Formula & System & Functional & Remark & Hirshfeld-partitioned spin magnetization on Nb [Bohr magnetons] & Total magnetic moment [Bohr magnetons] \\
\hline
single Nb atom on free-standing ML 1T-HfSe₂ with a top-bottom Se vacancy pair at the shortest possible separation & in its adsorbed configuration & r²SCAN+rVV10 & the spin state depends on the k-mesh & 0.07 & 1 \\